Crystal, Space group, Functional, Result
Rb2CrBrCl3, "Aea2, no. 41", r2SCAN+U+rVV10, mean spins with what they induce (Cr) 4 μB
Hf2RhIn, "P4/mmm, no. 123", r2SCAN meta-GGA, "sizes of spin moments (with spin-orbit coupling, Hf) 0.18 μB"
Eu2BiFeO7, "Imma, no. 74", r2SCAN+U, states at the Fermi level per eV per atom of its element (Eu 5d) 0.012; states at the Fermi level per eV per atom of its element (Eu 4f) 1.41; states at the Fermi level per eV per atom of its element (Bi 6s) 0.002; states at the Fermi level per eV per atom of its element (Bi 6p) 0.017; states at the Fermi level per eV per atom of its element (Fe 3d) 0.095; states at the Fermi level per eV per atom of its element (O 2p) 0.097
AlNbO4, "C2/m, no. 12", r2SCAN meta-GGA, gap slope with pressure 3.8 meV/GPa; computed gap slope with log volume -0.74 eV; computed least direct gap slope with log volume -1.81 eV; hydrostatic bulk modulus 193 GPa
ScCo3Si7, "R-3c, no. 167", r2SCAN meta-GGA, colour CIELAB (L*) 78; colour CIELAB (a*) 0.00; colour CIELAB (b*) 4; colour CIELAB (C*) 4
TlGa2Cl8, "C2/m, no. 12", r2SCAN+rVV10, "electrons per atom (filled shells, Cl 3p) 5.3; band centre from the valence band top (filled shells, Cl 3p) -2.47 eV"
SrHfO3, "R-3, no. 148", r2SCAN meta-GGA, bulk modulus 128 GPa
BaMg2Ni, Cmcm, r2SCAN meta-GGA, nearest neighbours (Mg–Ni) 2.72 Å; nearest neighbours (Ba–Ni) 3.16 Å
Li13P4N10Br3, "Fm-3m, no. 225", r2SCAN meta-GGA, field gradient Vzz (P) -5.61 ×10²¹ V/m²; field gradient's asymmetry (P) 0.00; field gradient Vzz (Br) -8.65 ×10²¹ V/m²; field gradient's asymmetry (Br) 0.00; quadrupole coupling size (Br) 64.6 MHz; highest NQR line (Br) 32.3 MHz
SnGeS3, P21/c, r2SCAN+rVV10, elastic constant (C46) -1.8 GPa
Ce3Al, "P6_3/mmc, no. 194", r2SCAN meta-GGA, width of hyperbolic range 0.00 eV; mean interband ε2 from 800 to 2500 nm 55
Ti2GaAl2, "P4/m, no. 83", r2SCAN meta-GGA, interband ε2 (3 eV) 15; interband ε2 (5 eV) 13